First-principles data

We ran PBEsol on Be3CdS3Se (No. 160) and found that its elastic Debye temperature is 420.7 K. We ran PET-OMat-S (machine-learned potential) on Ti3Fe6InGa2 (No. 71) and found that its volume is 13 Å³ per atom. When CrAg3S4 (No. 215) (fixed CrAg3Se4 cell) is calculated with TASK, the magnetic moment is 0.1 μB per atom. When IrPdNi2Ge2 (No. 99) is calculated with HSE03, the density of states within about 0.2 eV of the Fermi level is 0.298 states/eV per atom. We ran OFR2 on BeAl2SiN4 (No. 121) and found that its volume is 9 Å³ per atom. When WTiMo2Te8 (No. 25) (at 0.5 GPa) is calculated with rVV10 (remark: without LO-TO splitting), the highest zone-center phonon is 267 cm⁻¹. We ran PBEsol on Li3IrO4 (No. 65) (remark: not the ground state) and found that its volume is 9 Å³ per atom. We ran LDA on ordered SnS0.4Te0.6 (No. 8) and found that its formation energy is -0.3 eV per atom. We ran PBEsol on ordered In0.8Al0.2As0.8Sb0.2 (No. 160) (shear strain of +0.75% between the [1-100] and [11-20] directions) (remark: without LO-TO splitting) and found that its highest zone-center phonon is 348 cm⁻¹. We ran PET-MAD-S 1.6+D3(BJ) (machine-learned potential) on CIN (No. 160) (at 1 GPa) and found that its lowest optical phonon at the zone centre (negative if imaginary) is 134.8 cm⁻¹. We ran r2SCAN on CsRbCd2P2 (P4mm) and found that its formation energy is -0.5 eV per atom. When CdI2-type SiS2 (P-3m1) (+2.25% uniaxial strain along [11-20]) is calculated with B3LYP, the computed smallest direct gap is 3.361 eV.